a collision-limit estimate on r2SCAN-D4//PBE0-D3(BJ) run on the gas-phase reaction GeMe3(OiPr) → GeMe2(OiPr) + Me (remark: not checked against measurements) finished: log10 of the upper-bound first-order rate constant (s⁻¹) in the high-pressure limit at 200 °C = -15.0, log10 of the upper-bound first-order rate constant (s⁻¹) in the high-pressure limit at 300 °C = -9.2, log10 of the upper-bound first-order rate constant (s⁻¹) in the high-pressure limit at 400 °C = -5.1
r2SCAN+rVV10 run on bis(1-dimethylamino-2-methyl-2-propoxo)tin adsorbed on α-cristobalite SiO2(101) with 4.9 single silanols per nm², 0.61 intact molecules per nm² (remark: partly dissociated, with a bond stretched by over 18%) finished: q_ads (Bader, net) = 0.20 e, adsorption-induced vacuum level shift = -1.00 eV
harmonic transition-state theory on RPBE//rev-vdW-DF2 run on reaction Ti(N(CH3)2)2(C2H5)Cl* → Ti(N(CH3)2)2Cl* + C2H5* on Al-terminated Al3Ti(110) finished: log10 of the rate constant of the forward reaction in s⁻¹ at 200 °C = 9.7, log10 of the rate constant of the forward reaction in s⁻¹ at 300 °C = 10.4, log10 of the rate constant of the forward reaction in s⁻¹ at 400 °C = 10.9, base-10 logarithm of the per-site reverse rate constant in s⁻¹ at 300 °C and unit coverages = 1.2
GGA-PBEsol run on Ta_6 cluster on 1L-WSe2, unreacted adsorbed state (remark: the same calculation in r2SCAN+rVV10 missed its lab check) finished: energy of the heaped or upright form less the flat-lying form = -4.14 eV
harmonic transition-state theory on RPBE//rev-vdW-DF2 run on reaction AlH2(Cp)* → AlH2* + (Cp)* on Al-terminated γ-TiAl(110) (remark: a bond is so stretched that an adsorbate may be little more than its pieces) finished: log10 of the rate constant of the forward reaction in s⁻¹ at 200 °C = 5.6, log10 of the rate constant of the forward reaction in s⁻¹ at 300 °C = 6.8, log10 of the rate constant of the forward reaction in s⁻¹ at 400 °C = 7.7
r²SCAN run on amorphous In-Zn mixed oxide with a molar In-to-Zn ratio of 1:3, Zn atom (bonded to 4 O; 3.44 Å from the defect) at an O vacancy holding one H (charge -1; as H on metal; the missing O was bonded to 2 In and 2 Zn; nearest metals Zn at 1.8 Å, In at 2.0 Å, In at 2.3 Å, Zn at 2.4 Å and Zn at 3.3 Å) (remark: not checked against measurements; a learned potential made the glass; it may ionize in a larger cell; metals trap two of the electrons, and in HSE06 such forms are almost never as stable as charge +1; without the cell's charged background, about 0.2 eV higher per unit of positive charge; with the core hole its sign may differ) finished: Zn 1s BE shift (initial state only) vs. mean Zn BE of the defect-free film = 0.25 eV, initial-state ΔBE(Zn 1s) vs. the same atom without the defect = -0.44 eV
rev-vdW-DF2 run on CH2CHCCH2/Ir(211) adsorption system finished: d_min(C–Ir), adsorbate C to surface Ir = 2.04 Å, longest C-H bond length in the adsorbate = 1.10 Å, maximum C–C bond distance in the adsorbate = 1.47 Å
DD-r2SCAN run on baddeleyite-type HfO2, defect pair of magnesium substituting for hafnium and an oxygen vacancy, lowest-energy configuration for each charge state (remark: a doubtful electronic state; not checked against measurements) finished: relaxation volume in charge state -1 with the Fermi level at the valence band maximum = 0.3 Å3, relaxation volume in charge state -1 with the Fermi level at the conduction band minimum = -1.0 Å3
transition-state theory on optB88-vdW//r2SCAN+rVV10 run on amorphous Al2O3 with 7.2 OH per nm², Mo(CO)6 adsorbed on a full inhibitor layer of hexafluoroacetylacetone (enol) (bound by Hhfac + OH* → C5HO2F6* + H2O; 2.7 per nm²), less one molecule per cell,, 1.11 nm² cell, gas at 10 Pa (remark: not checked against measurements; one patch of a glass that a learned potential made; the slab has a lower form; with estimated vibrations) finished: log10 θ_mol,eq (fractional, non-reactive) at 250 °C = -6.6
one-shot HSE06 on r2SCAN+rVV10 orbitals and geometries run on freestanding ZrO2 membrane with (100) faces and 4 cation layers, derived from the tetragonal P42/nmc polymorph, pristine surface, indexed using lattice parameters 3.6, 3.6 and 5.2 Å (remark: not checked against measurements; the film left that phase as it relaxed, and what it became depends on the search) finished: surface excess energy per unit area relative to the parent crystal, averaged over both sides = 1.075 J m⁻², relative energy with the bulk monoclinic (P21/c) phase set to zero = 724.4 meV per cation
HSE06 on r2SCAN geometries run on amorphous In-Zn mixed oxide with a molar In-to-Zn ratio of 5:1, Zn atom (neighbours O at 1.97, 2.02, 2.07 and 2.08 Å; H at 1.70 Å; nearest metal Zn at 2.76 Å; 1.7 Å from the defect) at an O vacancy holding two H (charge +1; as two H on metals; the missing O was bonded to 3 In; nearest metals In at 2.1 Å, In at 2.1 Å, In at 2.2 Å, Zn at 3.3 Å and Zn at 3.4 Å) (remark: a learned potential made the glass; the structure isn't a minimum in HSE06; the isotropic part lacks core polarization; this form is never the stable one in HSE06) finished: contact hyperfine coupling to the Zn-67 nucleus = -60.3 MHz, zinc-67 principal hyperfine parameter A of smallest magnitude = -46.8 MHz, principal ⁶⁷Zn hyperfine coupling constant of intermediate magnitude = -56.4 MHz, ⁶⁷Zn hyperfine coupling Azz (largest-magnitude principal value) = -77.6 MHz
r²SCAN run on wurtzite GaN (P63mc), tin substituting for gallium, charge +1, atom: Ga with 4 N at 1.93 to 1.97 Å, 3.2 Å from the defect finished: ground-state q_Bader(Ga) = 1.62 e, Δq_Bader(Ga) relative to the pristine bulk = 0.01 e
r2SCAN-D4//ωB97X-D3(BJ) run on gaseous WOI, name: iodooxotungsten (remark: not checked against measurements) finished: ionisation energy (vertical) = 8.60 eV, adiabatic IP = 8.13 eV
r2SCAN + Landauer transport run on W at a symmetric tilt GB (Σ11, GB plane (113), rotation axis [1-10]) in Mo (bcc), sitting substitutionally on Mo positions, solute excess counted as 1.01 solute atoms per nm² (remark: this method missed its lab check on pure metals' clean boundaries; the solute hardly binds there; the solute's site lies off the boundary plane; may not be converged) finished: change in specific resistance relative to the clean grain boundary = 0.009 fΩ m², resistance–area product (RA) = 0.867 fΩ m², average reflection probability R = 51.4 %, ballistic Landauer conductance per unit area = 0.5928 ×10¹⁵ S/m²
GGA-PBEsol run on ZnInGaO4 (R3m), nitrogen substituting for oxygen, ordered configuration, O site (3 Ga, 1 Zn neighbors), charge state q = 0, 1 unpaired e⁻ finished: on-site spring constant k_min of nitrogen in the most compliant direction = 6.4 eV/Å², on-site force constant of N along the intermediate principal axis = 19.5 eV/Å², on-site force constant of N along the stiffest direction = 19.5 eV/Å²
B2GP-PLYP-D3(BJ)//ωB97X-D3(BJ) run on the gas-phase dissociative electron attachment e⁻ + AlH2(CF3) → AlH(CF3)⁻ + H (remark: not checked against measurements) finished: thermodynamic energy threshold E_thr at 0 K = 1.75 eV
r²SCAN run on La-doped m-Hf0.5Zr0.5O2 (P21/c), 6.25 cat% La, with 1.56% compensating O vacancies, polar-phase (111) in-plane lattice, ε∥ = +2%, this phase in its lowest-energy epitaxial orientation, single quasirandom Hf15Zr15La2O63 supercell (remark: not checked against measurements) finished: average clamped static dielectric constant = 20.9, static permittivity normal to the film at fixed strain, with its long axis at about 55° to the film's normal, its twofold axis at about 55° to the film's normal and the normal within its obtuse angle = 21.4, mean optical dielectric constant = 4.81, smallest principal component of the clamped static dielectric tensor = 17.7, middle eigenvalue of the static dielectric tensor at fixed strain = 21.7, ε_max^S (static, largest principal value) = 23.2
scalar-relativistic Hartree-Fock run on pair of neutral Ca and Cu atoms in vacuum, lowest-lying state found, measured from the free-atom dissociation limit (remark: not checked against measurements) finished: interatomic potential energy U(r) at r = 0.5 Å = 1084.0 eV, interatomic potential energy U(r) at r = 0.6 Å = 564.3 eV, interatomic potential energy U(r) at r = 0.7 Å = 312.7 eV, interatomic potential energy U(r) at r = 0.8 Å = 186.4 eV, interatomic potential energy U(r) at r = 0.9 Å = 117.5 eV, interatomic potential energy U(r) at r = 1 Å = 76.30 eV
rev-vdW-DF2//r2SCAN+rVV10 run on Si(100)-(2×1) slab fully Br-capped at the dimers, one Br per dimer atom, etch step Br2(g) → Br (near the surface, with no covalent bond to it) + Br (on its neighbour Si), with none of the surface's bonds parted, where Br isn't free, but shares its unpaired electron with Br, 2.9 Å away (the first reaction of Br2 near the Si-Si back bond of (*Si)2(*SiBr)SiBr), surface area of 1.18 nm² per cell (remark: r2SCAN+rVV10 missed its lab check on barriers; a higher saddle may lie on the way; a lower path may exist; a spin crossing wasn't calculated; a structure isn't fully relaxed; another bond may react more easily; the saddle may be that of another motion) finished: Ea from the adsorbed state = 1.45 eV, saddle-point energy relative to the separated reactants = 1.22 eV, transition-state energy relative to the final state, ETS − EFS = 0.04 eV, effective activation energy Ea,eff (largest uphill climb from any state to a later one) = 1.45 eV
PBEsol + Boltzmann transport with a constant relaxation time run on Hf2Ni3Si4 (Cmce), r2SCAN structure, axes a < c < b (remark: the same calculation in r2SCAN missed its lab check on Hall coefficients for a constant mean free path; a component's sign depends on the scattering that is assumed; so anisotropic that a polycrystal's value can lie far from the mean) finished: ordinary Hall coefficient for B ∥ a and ωcτ ≪ 1 at 295 K (RH < 0 for electrons) = 13.2 ×10⁻¹⁰ m³/C, normal Hall coefficient at 295 K (low field along b, negative for n-type conduction) = 2.46 ×10⁻¹⁰ m³/C, ordinary weak-field Hall coefficient at 295 K with the field along the c axis (negative for electron-like carriers) = 1.67 ×10⁻¹⁰ m³/C, orientation-averaged normal Hall coefficient at 295 K (low field, negative for n-type conduction) = 5.78 ×10⁻¹⁰ m³/C
harmonic transition-state theory on optB88-vdW//rev-vdW-DF2 run on reaction RuO2* → RuO* + O* on Al-terminated RuAl(100) precovered with 20.5 O per nm², in-plane cell area 1.07 nm² (remark: the same calculation in rev-vdW-DF2 missed its lab check on clean surfaces' barriers; the layer has a lower arrangement that the search missed; the surface itself rearranges; the layer rearranges into a higher form than its reference, and a lower one may exist; may include a further rebuilding of the surface; no saddle, and the path may rise further) finished: log10 of the reactive sticking coefficient at 300 °C, neglecting site blocking by the layer = -7.4
r2SCAN+rVV10//rev-vdW-DF2 run on *CCHCHCHCHO → *CCHCHCHCO + *H over Rh(211) (remark: not checked against measurements; the slab's lower magnetic state isn't used) finished: surface reaction energy ΔE, each adsorbate in its own cell = -0.31 eV
scalar-relativistic MP2 run on pair of neutral Zn and Xe atoms in vacuum, lowest-lying state found, measured from the free-atom dissociation limit (remark: not checked against measurements) finished: interatomic potential energy U(r) at r = 1 Å = 179.2 eV, interatomic potential energy U(r) at r = 1.1 Å = 115.0 eV, interatomic potential energy U(r) at r = 1.2 Å = 75.94 eV, interatomic potential energy U(r) at r = 1.3 Å = 51.34 eV, interatomic potential energy U(r) at r = 1.4 Å = 35.29 eV, interatomic potential energy U(r) at r = 1.5 Å = 24.55 eV
DFT-LDA run on Ga2Se3 monolayer in the α-In2Se3 structural family, at -2% biaxial strain, in a form that is polar, but stacked as AbBaC, on the polar form's lattice (remark: not checked against measurements; the gap closes away from the polar form, so it's sensitive to the k-mesh) finished: E − E_polar = 18.69 meV per 5-atom cell